r²SCAN gives the (100) monoclinic Ga5Zn2Ag4 surface (space group C2/m) (9.5 Å thick layer) a N(E) within ~0.2 eV of E_F of 0.279 states/eV per atom.
DSH gives Ga substituting for Zn in ZnSiO3 (space group R3m) (1 in 7) (remark: doubtful: a hybrid seldom loses a moment, so this one has probably kept a false state from its start) a theoretical width of the largest electronic gap close to E_F of 3.014 eV, a theoretical E_LUMO − E_HOMO of 0.000 eV, a total magnetic moment per cell of 0.000 μ_B and a maximum local spin moment of 0.000 μ_B.
LDA gives the (110) cubic ZnPdRhY surface (space group F-43m) (9.1 Å thick layer) (remark: doubtful: it includes the strain energy of another functional's geometry) a specific surface energy of 1.64 J m-2.
HSE06 gives monoclinic AlCoCl6 (space group C2) (remark: doubtful: it includes the strain energy of another functional's geometry) a formation enthalpy of -1.22 eV per atom.
GGA-PBEsol gives the (100) monoclinic Ni2Co3Fe surface (space group C2/m) (10.4 Å thick layer) a workfunction of 4.80 eV.
Measurements on PdS2 (Pbca) find a formation enthalpy of -81.2 kJ/mol (298 K). MACE-MPA-0 (machine-learned potential) gives cubic palladium disulfide a formation enthalpy of -0.20 eV per atom.
LDA predicts that the (10-10) trigonal Sn7In2 surface (space group P-31m) (4.9 Å thick layer) (remark: doubtful: the cells may differ in a second way, such as a distortion that only some of them made, so their differences needn't come from the stated change) has a workfunction of 4.24 eV.
r²SCAN predicts that the (010) monoclinic ordered Mg0.4Cd0.4Zn0.2S surface (space group Cm) (4.0 Å thick layer) has an E_vac − E_CBM of 3.31 eV.
r²SCAN gives Zr substituting for La in BaLaAlS4 (space group P21/m) (1 in 4) a theoretical width of the largest electronic gap close to E_F of 1.700 eV and a theoretical E_LUMO − E_HOMO of 0.295 eV.
HSE06 predicts that a slab model of the (100) surface of Ga3PtBa (~11 Å thick, outermost Ga replaced by In) has a workfunction of 3.57 eV.
r²SCAN predicts that monoclinic ordered LuTe0.5Se0.25S0.25 (space group P2/m) has a formation enthalpy of -1.62 eV per atom.
GGA-PBEsol predicts that MgNi (space group P63/mmc) has a N(E) within ~0.4 eV of E_F of 0.754 states/eV per atom.
rVV10 predicts that monoclinic SbGaTe3 (space group P2_1/m) has a formation enthalpy of -0.15 eV per atom.
rMS-RPBEl predicts that the (101) tetragonal SnHg2Rb2I4 surface (space group I4/mmm) (12.5 Å thick layer) has an E_vac − E_CBM of 3.79 eV.
HSE06 predicts that orthorhombic IrFe2 (space group Cmcm) (remark: not the ground state) has a N(E) within ~0.2 eV of E_F of 0.439 states/eV per atom, an electron spin polarization in an energy window around E_F of -42.69 % and a maximum local spin moment of 3.224 μ_B.
r²SCAN gives Zr2Co2Al (space group Immm) a N(E) within ~0.2 eV of E_F of 0.856 states/eV per atom.
optB86b-vdW predicts that Y2VIr3 (space group R-3m) has a N(E) within ~0.4 eV of E_F of 0.603 states/eV per atom.
SevenNet-0 (machine-learned potential) predicts that orthorhombic SnHfO4 (space group Cmmm) has an incompressibility of 182 GPa.
EV93 predicts that two-layer pseudowollastonite (calcium metasilicate) has a theoretical width of the largest electronic gap close to E_F of 5.522 eV and a theoretical E_LUMO − E_HOMO of 5.522 eV.
r²SCAN gives the (111) surface of Ni (nickel) (8.0 Å thick layer) a magnetization M of 0.76 μB per atom.
r²SCAN+SOC gives tetragonal ordered W2.5Mo0.5Al (space group P-4m2) a N(E) within ~0.4 eV of E_F of 0.389 states/eV per atom.
optB88-vdW predicts that rhombohedral GaCu4Te5 (space group R3m) (remark: doubtful: it includes the strain energy of another functional's geometry) has a formation enthalpy of -0.07 eV per atom.
GGA-PBEsol predicts that Bi substituting for In in CsCl-type RhIn (space group Pm-3m) (1 in 16) has a N(E) within ~0.4 eV of E_F of 0.584 states/eV per atom.
OFR2 predicts that neutral antisite Au on the Ni sublattice in cubic AuNi4Sc (space group F-43m) (relative to the pure elements, supercell of 24 atoms) (remark: doubtful: it includes the strain energy of another functional's geometry) has an E_form of 0.18 eV.